Calculated properties

At the ωB97M(2) with measured sublimation enthalpies level, the reaction W(CO)6(g) + 6 CH3OH(g) → W(s) + 12 HCHO(g) (remark: the same calculation in ωB97M-V missed its lab check) shows a reaction enthalpy at 298 K of 9.33 eV.